First-principles data

Ti5Al2C3 in R-3m, +1% biaxial strain in the (0001) plane by LDA => perpendicular strain ε⊥ along the (0001) normal -0.489 %